Simulation summary

An interstitial C atom in monoclinic hafnium oxide (P21/c) (total spin moment of 1 μB in the -3 charge state and 0 μB in the -4 charge state, with a metastable structure in the -3 charge state) was studied in DD-r2SCAN (remark: one charge is never the lowest (negative U); the same atoms are lower as another defect; an unsure charge correction; such barriers missed their lab check, and real ones can be far lower), where its classical barrier to electron trapping by the defect in charge state -3, from configuration-coordinate curves equals 0.12 eV and its E_b (Marcus), electron capture, q = -3 equals 0.14 eV.